DFT results

| Compound | Space group | System | Theory | DOS within ~0.4 eV of E_F [states/eV per atom] |
|---|---|---|---|---|
| Pd6Ge2Sb | P31m | Pb-on-Sb substitution (Pb_Sb), 1 in 6 | PBEsol | 0.225 |
| Al2Th2C3 | Pnnm | - | TM | 0.175 |
| Zn9Hf2Sc | C2/m | Cd-on-Zn substitution (Cd_Zn) (site 2 of 3), 1 in 27 | HSEsol | 0.493 |
| Al2La3Mg | P4/mmm | Ni-on-Al substitution (Ni_Al), 1 in 8 | OFR2 | 0.799 |